DFT (r2SCAN) predicts that an O atom (bonded to 1 In, 1 Ga and 2 Zn; 2.50 Å from the defect) at an O vacancy with one H 2.4 Å away (charge -1; as H on metal; the missing O was bonded to 2 Ga and 1 Zn; the metals nearest to the vacant site are Zn at 1.4 Å, Ga at 1.4 Å, Ga at 2.0 Å, Zn at 3.4 Å and Zn at 3.7 Å) in melt-quenched amorphous InGaZnO4 (quench rate 3 K/ps) (remark: not checked against measurements; a learned potential made the glass; it may ionize in a larger cell; metals trap two of the electrons, and in HSE06 such forms are almost never as stable as charge +1; without the cell's charged background, about 0.2 eV higher per unit of positive charge; with the core hole its sign may differ) has an initial-state O 1s binding-energy shift (relative to its element's mean in the defect-free film) of -0.04 eV and an initial-state O 1s binding-energy shift (relative to the same atom without the defect) of -0.45 eV.
DFT (r2SCAN) gives an O atom (bonded to 2 Ga and 2 Zn; to 2 Ga and 1 Zn without the defect; 3.06 Å from the defect) at interstitial H (charge +1; as a hydroxyl; nearest metals Ga at 2.4 Å, Zn at 2.7 Å, Ga at 2.8 Å, Zn at 2.8 Å and Ga at 3.4 Å) in non-crystalline Ga-Zn oxide of metal composition Ga:Zn = 1:1 (remark: not checked against measurements; a learned potential made the glass; without the cell's charged background, about 0.2 eV higher per unit of positive charge; with the core hole its sign may differ) an initial-state O 1s binding-energy shift (relative to its element's mean in the defect-free film) of 0.33 eV and an initial-state O 1s binding-energy shift (relative to the same atom without the defect) of 0.12 eV.
DFT (r2SCAN) gives an O atom (bonded to 2 In and 1 Ga; to 3 In and 1 Ga without the defect; 2.47 Å from the defect) at interstitial H (charge -1; as a hydroxyl; nearest metals Ga at 2.3 Å, In at 2.4 Å, In at 2.5 Å, In at 2.7 Å and In at 2.8 Å) in non-crystalline In-Ga oxide of metal composition In:Ga = 2:1 (remark: not checked against measurements; a learned potential made the glass; it may ionize in a larger cell; metals trap two of the electrons, and in HSE06 such forms are almost never as stable as charge +1; without the cell's charged background, about 0.2 eV higher per unit of positive charge; with the core hole its sign may differ) an initial-state O 1s binding-energy shift (relative to its element's mean in the defect-free film) of 0.10 eV and an initial-state O 1s binding-energy shift (relative to the same atom without the defect) of 0.07 eV.
DFT (r2SCAN) gives an O atom (bonded to 1 In and 2 Ga; 2.78 Å from the defect) at an O vacancy (charge +2; the missing O was bonded to 1 In and 2 Ga; nearest metals Ga at 2.1 Å, In at 2.1 Å, Ga at 2.6 Å, Ga at 3.0 Å and In at 3.5 Å) in amorphous multicomponent oxide with In, Ga and Zn cations in a mole ratio of 1:4:1 (remark: not checked against measurements; a learned potential made the glass; without the cell's charged background, about 0.2 eV higher per unit of positive charge; with the core hole its sign may differ) an initial-state O 1s binding-energy shift (relative to its element's mean in the defect-free film) of 0.13 eV and an initial-state O 1s binding-energy shift (relative to the same atom without the defect) of 0.31 eV.
DFT (r2SCAN) predicts that an O atom (bonded to 1 In and 3 Zn; 2.73 Å from the defect) at an O vacancy holding one H (charge -1; as H on metal; the missing O was bonded to 1 In and 3 Zn; nearest metals Zn at 1.9 Å, Zn at 2.0 Å, Zn at 2.1 Å, In at 2.2 Å and Zn at 3.1 Å) in non-crystalline In-Zn oxide of metal composition In:Zn = 1:3 (remark: not checked against measurements; a learned potential made the glass; it may ionize in a larger cell; metals trap two of the electrons, and in HSE06 such forms are almost never as stable as charge +1; without the cell's charged background, about 0.2 eV higher per unit of positive charge; with the core hole its sign may differ) has an initial-state O 1s binding-energy shift (relative to its element's mean in the defect-free film) of 0.15 eV and an initial-state O 1s binding-energy shift (relative to the same atom without the defect) of -0.08 eV.
DFT (r2SCAN) predicts that an O atom (bonded to 3 Ga; 3.24 Å from the defect) at an O vacancy (charge 0; the missing O was bonded to 1 In and 2 Ga; nearest metals Ga at 1.5 Å, In at 1.8 Å, Ga at 2.3 Å, Ga at 3.2 Å and Ga at 3.4 Å) in non-crystalline In-Ga oxide of metal composition In:Ga = 1:5 (remark: not checked against measurements; a learned potential made the glass; with the core hole its sign may differ) has an initial-state O 1s binding-energy shift (relative to its element's mean in the defect-free film) of -0.04 eV and an initial-state O 1s binding-energy shift (relative to the same atom without the defect) of 0.00 eV.
DFT (r2SCAN) predicts that an O atom (bonded to 3 In and 1 Zn; 3.93 Å from the defect) at interstitial H (charge -1; as a hydroxyl; nearest metals Zn at 2.5 Å, In at 2.6 Å, In at 2.9 Å, In at 2.9 Å and In at 3.0 Å) in non-crystalline In-Zn oxide of metal composition In:Zn = 5:1 (remark: not checked against measurements; a learned potential made the glass; it may ionize in a larger cell; metals trap two of the electrons, and in HSE06 such forms are almost never as stable as charge +1; without the cell's charged background, about 0.2 eV higher per unit of positive charge; with the core hole its sign may differ) has an initial-state O 1s binding-energy shift (relative to its element's mean in the defect-free film) of 0.62 eV and an initial-state O 1s binding-energy shift (relative to the same atom without the defect) of 0.03 eV.
DFT (r2SCAN) gives an O atom (neighbours Ga at 1.88 Å (which has 6 O), In at 2.20 Å (5 O), In at 2.25 Å (6 O), In at 2.26 Å (6 O); 2.52 Å from the defect) at interstitial H (charge -1; as H on metal; nearest metals In at 1.8 Å, In at 1.9 Å, In at 3.0 Å, In at 3.1 Å and In at 3.1 Å) in non-crystalline In-Ga oxide of metal composition In:Ga = 3:1 (remark: not checked against measurements; a learned potential made the glass; usually not the lowest form at this charge; without the cell's charged background, about 0.2 eV higher per unit of positive charge; with the core hole its sign may differ) an initial-state O 1s binding-energy shift (relative to its element's mean in the defect-free film) of -0.50 eV and an initial-state O 1s binding-energy shift (relative to the same atom without the defect) of -0.93 eV.
DFT (r2SCAN) predicts that an O atom (bonded to 4 Zn; 3.05 Å from the defect) at an O vacancy (charge 0; the missing O was bonded to 4 Zn; nearest metals Zn at 1.4 Å, Zn at 1.4 Å, Zn at 1.7 Å, Zn at 3.1 Å and Zn at 3.4 Å) in non-crystalline Ga-Zn oxide of metal composition Ga:Zn = 1:2 (remark: not checked against measurements; a learned potential made the glass; with the core hole its sign may differ) has an initial-state O 1s binding-energy shift (relative to its element's mean in the defect-free film) of 0.42 eV and an initial-state O 1s binding-energy shift (relative to the same atom without the defect) of -0.40 eV.
DFT (r2SCAN) gives an O atom (bonded to 1 Ga and 3 Zn; 2.74 Å from the defect) at an O vacancy holding one H (charge +1; as H on metal; the missing O was bonded to 2 Ga and 1 Zn; nearest metals Ga at 1.7 Å, Zn at 2.0 Å, Ga at 2.9 Å, Zn at 3.1 Å and Ga at 3.4 Å) in amorphous Ga-Zn oxide (Ga:Zn = 1:5) (remark: not checked against measurements; a learned potential made the glass; without the cell's charged background, about 0.2 eV higher per unit of positive charge; with the core hole its sign may differ) an initial-state O 1s binding-energy shift (relative to its element's mean in the defect-free film) of 0.46 eV and an initial-state O 1s binding-energy shift (relative to the same atom without the defect) of 0.07 eV.
DFT (r2SCAN) gives an O atom (bonded to 3 Ga; 2.69 Å from the defect) at an O vacancy holding two H (charge +2; as one H on metal and a hydroxyl; the missing O was bonded to 2 Ga and 1 Zn; nearest metals Ga at 1.8 Å, Ga at 2.1 Å, Zn at 2.5 Å, Ga at 2.9 Å and Ga at 3.1 Å) in non-crystalline Ga-Zn oxide of metal composition Ga:Zn = 5:1 (remark: not checked against measurements; a learned potential made the glass; without the cell's charged background, about 0.2 eV higher per unit of positive charge; with the core hole its sign may differ) an initial-state O 1s binding-energy shift (relative to its element's mean in the defect-free film) of 0.67 eV and an initial-state O 1s binding-energy shift (relative to the same atom without the defect) of 0.35 eV.
DFT (r2SCAN) gives an O atom (bonded to 1 Ga and 3 Zn; 3.22 Å from the defect) at interstitial H (charge -1; as a hydroxyl; nearest metals Zn at 2.4 Å, Zn at 2.5 Å, In at 2.6 Å, Ga at 2.9 Å and Ga at 3.3 Å) in amorphous In-Ga-Zn oxide (In:Ga:Zn = 2:3:1) (remark: not checked against measurements; a learned potential made the glass; metals trap two of the electrons, and in HSE06 such forms are almost never as stable as charge +1; includes a lasting rearrangement of the glass; without the cell's charged background, about 0.2 eV higher per unit of positive charge; with the core hole its sign may differ) an initial-state O 1s binding-energy shift (relative to its element's mean in the defect-free film) of 0.48 eV and an initial-state O 1s binding-energy shift (relative to the same atom without the defect) of -0.12 eV.
DFT (r2SCAN) predicts that an O atom (bonded to 3 In and 1 Zn; 3.73 Å from the defect) at interstitial H (charge +1; as a hydroxyl; nearest metals In at 2.6 Å, In at 2.6 Å, Zn at 2.7 Å, In at 2.8 Å and In at 3.3 Å) in amorphous multicomponent oxide with In, Ga and Zn cations in a mole ratio of 10:1:1 (remark: not checked against measurements; a learned potential made the glass; without the cell's charged background, about 0.2 eV higher per unit of positive charge; with the core hole its sign may differ) has an initial-state O 1s binding-energy shift (relative to its element's mean in the defect-free film) of -0.33 eV and an initial-state O 1s binding-energy shift (relative to the same atom without the defect) of -0.08 eV.
DFT (r2SCAN) gives an O atom (bonded to 2 In and 2 Zn; 2.60 Å from the defect) at interstitial H (charge -1; as a hydroxyl; nearest metals Zn at 2.4 Å, Zn at 2.4 Å, Zn at 2.5 Å, Zn at 2.8 Å and In at 2.9 Å) in amorphous In-Ga-Zn oxide (In:Ga:Zn = 1:1:2) (remark: not checked against measurements; a learned potential made the glass; it may ionize in a larger cell; metals trap two of the electrons, and in HSE06 such forms are almost never as stable as charge +1; includes a lasting rearrangement of the glass; without the cell's charged background, about 0.2 eV higher per unit of positive charge; with the core hole its sign may differ) an initial-state O 1s binding-energy shift (relative to its element's mean in the defect-free film) of 0.18 eV and an initial-state O 1s binding-energy shift (relative to the same atom without the defect) of 0.00 eV.
DFT (r2SCAN) gives an O atom (bonded to 2 In and 2 Ga; 3.42 Å from the defect) at interstitial H (charge +1; as a hydroxyl; nearest metals In at 2.5 Å, Ga at 2.5 Å, Ga at 2.7 Å, Ga at 3.1 Å and Ga at 3.1 Å) in non-crystalline In-Ga oxide of metal composition In:Ga = 1:1 (remark: not checked against measurements; a learned potential made the glass; includes a lasting rearrangement of the glass; without the cell's charged background, about 0.2 eV higher per unit of positive charge; with the core hole its sign may differ) an initial-state O 1s binding-energy shift (relative to its element's mean in the defect-free film) of 0.82 eV and an initial-state O 1s binding-energy shift (relative to the same atom without the defect) of 0.14 eV.
DFT (r2SCAN) predicts that an O atom (neighbours Ga at 1.82 Å (which has 4 O), Ga at 1.88 Å (5 O), In at 2.10 Å (5 O); 3.81 Å from the defect) at an O vacancy holding one H (charge -1; as H on metal; the missing O was bonded to 2 In, 1 Ga and 1 Zn; nearest metals Zn at 1.8 Å, Ga at 2.0 Å, In at 2.2 Å, In at 2.6 Å and In at 3.3 Å) in amorphous multicomponent oxide with In, Ga and Zn cations in a mole ratio of 3:2:1 (remark: not checked against measurements; a learned potential made the glass; it may ionize in a larger cell; metals trap two of the electrons, and in HSE06 such forms are almost never as stable as charge +1; includes a lasting rearrangement of the glass; without the cell's charged background, about 0.2 eV higher per unit of positive charge; with the core hole its sign may differ) has an initial-state O 1s binding-energy shift (relative to its element's mean in the defect-free film) of 0.06 eV and an initial-state O 1s binding-energy shift (relative to the same atom without the defect) of -0.54 eV.
DFT (r2SCAN) predicts that an O atom (bonded to 2 In, 1 Ga and 1 Zn; 2.63 Å from the defect) at an O vacancy with one H 2.5 Å away (charge -1; as H on metal; the missing O was bonded to 3 In; the metals nearest to the vacant site are In at 1.9 Å, In at 2.2 Å, In at 2.4 Å, In at 2.5 Å and Ga at 3.6 Å) in amorphous In-Ga-Zn oxide (In:Ga:Zn = 5:1:6) (remark: not checked against measurements; a learned potential made the glass; it may ionize in a larger cell; metals trap two of the electrons, and in HSE06 such forms are almost never as stable as charge +1; includes a lasting rearrangement of the glass; without the cell's charged background, about 0.2 eV higher per unit of positive charge; with the core hole its sign may differ) has an initial-state O 1s binding-energy shift (relative to its element's mean in the defect-free film) of 0.53 eV and an initial-state O 1s binding-energy shift (relative to the same atom without the defect) of 0.17 eV.
DFT (r2SCAN) gives an O atom (neighbours Ga at 1.91 Å (which has 4 O), Zn at 1.96 Å (4 O), Zn at 1.99 Å (4 O), Ga at 2.06 Å (4 O); 2.86 Å from the defect) at interstitial H (charge -1; as H on metal; nearest metals Ga at 1.6 Å, Zn at 2.1 Å, Ga at 2.3 Å, Ga at 2.9 Å and Ga at 3.1 Å) in amorphous Ga-Zn oxide (Ga:Zn = 2:1) (remark: not checked against measurements; a learned potential made the glass; usually not the lowest form at this charge; includes a lasting rearrangement of the glass; without the cell's charged background, about 0.2 eV higher per unit of positive charge; with the core hole its sign may differ) an initial-state O 1s binding-energy shift (relative to its element's mean in the defect-free film) of 0.09 eV and an initial-state O 1s binding-energy shift (relative to the same atom without the defect) of 0.71 eV.